First-principles data

HSE06 ΔSCF on r²SCAN+rVV10 geometries predicts that a surface Al atom (bonded to 5 O, and to O of the adsorbate; 3.4 Å below the adsorbate-free surface's top heavy atom) beside intact adsorbed H2O on OH-terminated amorphous Al₂O₃ (7.2 OH nm⁻²) (0.90 nm⁻² coverage) (remark: one small patch, and a learned potential made the glass; the surface is metastable, as it has a lower form) has an Al 2p3/2 core-level shift with respect to the substrate line of 0.09 eV.